DFT results

With r2SCAN on r2SCAN+rVV10 geometries, we obtain for a surface Ir atom (bonded to 9 Ir, and to C of the adsorbate; 0.1 Å above the adsorbate-free surface's top heavy atom) beside intact adsorbed hexafluoroacetylacetone (enol) on bare Ir(111) (coverage 0.98 per nm²) a net Bader charge of the iridium atom in the ground state of 0.03 e and a net Bader charge of the core-ionized iridium atom, core-hole charge included of -0.13 e.